Computed values

N_O near the a-Al<sub>2</sub>O<sub>3</sub>/a-InGa<sub>3</sub>Zn<sub>2</sub>O<sub>8</sub> interface, 2.5 Å into the amorphous InGa3Zn2O8 from interface 1 by HSE06 (remark: one site in one model; a metastable level; the glass itself may hold the carrier; includes a wider rearrangement of the stack; this method missed its lab check) -> +1/0 CTL referenced to the VBM of amorphous InGa<sub>3</sub>Zn<sub>2</sub>O<sub>8</sub> 2.01 eV
extra O atom at an interstitial site near the amorphous HfO<sub>2</sub>/amorphous InGa<sub>3</sub>Zn<sub>2</sub>O<sub>8</sub> interface, 4.1 Å into the amorphous HfO2 from interface 2, bonded to 2 Hf + 1 O at charge 0, bonded to 5 Hf at charge -2 by HISS (remark: one site in one model; not converged with the cell's size; its depth differs with its charge; the same calculation in HSE06 missed its lab check) -> 0/-2 CTL referenced to the VBM of amorphous InGa<sub>3</sub>Zn<sub>2</sub>O<sub>8</sub> 2.34 eV